DFT results

r²SCAN+rVV10 gives Rb3GdAs2S8 (C2/c) an E_f of -1.09 eV atom⁻¹.

DFT-r2SCAN gives Co5Al2GeB2 (P4/mbm) a magnitude of e²qQ/h at the Ge site of 26.7 MHz, a Ge NQR frequency ν_NQR (highest line) of 4.46 MHz, a zz component of the B electric-field-gradient tensor in its principal axis system of -0.57 ×10²¹ V/m², a quadrupole asymmetry parameter for boron of 0.53, a magnitude of e²qQ/h at the B site of 0.559 MHz and a B NQR frequency ν_NQR (highest line) of 0.292 MHz.